Computed values

crystal & functional & remark & migration energy of the substitutional tungsten–iridium vacancy complex [eV] \\
\hline
W diffusion in fcc Ir (bulk) & RPBE & the same calculation in r2SCAN missed its lab check & 3.08 \\